Simulation summary

PtTe5 [#10] was studied in r2SCAN+D4, where its ρ_calc equals 7.85 g/cc, its E_compound − E_competing phases equals 41 meV/atom and its density of states at the Fermi energy equals 0.26 per eV per atom.
Within PET-MAD, the (120) surface plane of Ni4SiP [#31] is found to have an E_TS for H2 dissociation (relaxed and evaluated with an ML potential) of -0.21 eV, an E_ads(H2, molecular) (MLIP energies and geometries) of -0.28 eV and an E_ads(dissociated H2, adjacent fragments, MLIP//MLIP) of -0.68 eV.
Within r2SCAN energies of spin-polarised determinants, NV⁻ in diamond with back Ge at (−2, +1, −2)% strain is found to have a singlet-minus-triplet energy difference of 0.20 eV.
Within HSE06, Mg15Os6Sb2H36 [#164] is found to have a calculated bandgap energy of 1.45 eV.
Within DD-r2SCANH with spin-orbit coupling, MgCd4Cl10 [#166] is found to have a calculated bandgap energy of 6.71 eV.
TiOBr2 (titanyl bromide) [#5] was studied in r2SCAN+rVV10, where its ρ_calc equals 4.28 g/cc, its E_compound − E_competing phases equals 45 meV/atom and its cohesive energy equals 4.74 eV per atom. Measurements on TiOBr2 (phase not stated) find a density of 3.42 g/cm³ (293 K).
Within HSE06, LiPN2 [#122] is found to have a calculated minimum direct energy gap of 6.04 eV.
Within r2SCAN, YPt2B [#180] is found to have a net magnetic moment μ of 0.00 μB per atom.
Within PBE, the Si–Si dimer bearing HO– on the left atom and –CN on the right is found to have a strain and crowding energy E_strain+crowding of -0.07 eV per dimer and an ionization potential of 6.27 eV.
Within PBEsol, HfNi2Si2 [#139] is found to have a calculated bandgap energy of 0.00 eV.
AlSb (aluminum antimonide) was studied in r2SCAN+rVV10, where its net magnetic moment μ equals 0.00 μB per atom.
Within Quantum ESPRESSO (PBE, equivalent core), a dimerized surface made up of H3CO–Si(O)–CH2–Si–H units is found to have a right-atom Si 2p BE shift of 0.54 eV.